At the DFT (PBEsol) level, Ir8Pd [I4/mmm, tetragonal] (remark: without LO-TO splitting) shows a highest optical phonon frequency at Γ of 205 1/cm.

At the PET-MAD-S 1.6 (machine-learned potential) level, the point defect As(Bi) in Bi3Ca5 [P63/mcm, hexagonal] (1 in 12) shows a substitutional energy of -0.5 eV.

At the hybrid DFT (HSE06) level, the (110) face of Al5Co4Pd [P4/mmm, tetragonal] (4.0 Å film) (remark: doubtful) shows a DOS near E_F (about ±0.2 eV) of 0.412 states/eV per atom.

At the DFT (LDA) level, the point defect V(Sb)^{0} (5-fold site) in AgBaCuSb2 [P4/nmm, tetragonal] (30-atom cell) shows a DOS near E_F (about ±0.4 eV) of 0.358 states/eV per atom.

At the HSEsol level, the point defect V(Ge)^{0} (site 1 of 7) in CGe7Si5Sn3 [Cm, monoclinic] (48-atom cell) shows a DOS near E_F (about ±0.4 eV) of 0.125 states/eV per atom.

At the r²SCAN+SOC level, a neutral Mo-on-Ru antisite (next to 6 Ru, 4 Ta and 4 W) in Ta2W2MoRu5 [P2/m] (30-atom cell, from the pure elements) (remark: doubtful: it includes the strain energy of another functional's geometry) shows a ΔE_f of 0.0 eV.

At the MACE-MPA-0 (machine-learned potential) level, a neutral Sc interstitial in Sc2BiSbTe6 [Cm] (30-atom cell, from the pure elements) (remark: doubtful: it includes the strain energy of another functional's geometry) shows a ΔE_f of -2.5 eV.

According to DFT (PBEsol), the point defect Al(Ir)^{0} in Al3Ir2RhZr3 [P31m, trigonal] (27-atom cell) has a DOS near E_F (about ±0.4 eV) of 0.531 states/eV per atom.

At the MS1 level, the point defect Ga(Pt) in Cu4LaPt [F-43m, cubic] (1 in 4) shows a DOS near E_F (about ±0.4 eV) of 0.443 states/eV per atom.

At the HISS level, the (100) face of Al3Si2Y2 [C2/m, monoclinic] (5.0 Å film) shows an electron work function of 3.7 eV.

According to HSEsol, Mo2NbS10W2 [Cm, monoclinic] has a calculated electronic band gap of 0.0 eV.

According to DFT (PBEsol), VWC2 [P4/mmm] has a DOS near E_F (about ±0.4 eV) of 0.550 states/eV per atom.